First-principles data

compound	space group	theory	result
Cu6RhPt	P4/mmm	GGA-PBEsol	DOS within ~0.2 eV of EF 0.689 states/eV per atom; Hill shear modulus 55.78 GPa; Hill-averaged Young's modulus 152.9 GPa; second-order elastic constant C11 230.7 GPa; second-order elastic constant C12 181.4 GPa; second-order elastic constant C13 179.9 GPa
CuAu2Pt	Cmmm	MS-PBEl	calculated energy gap 0.00 eV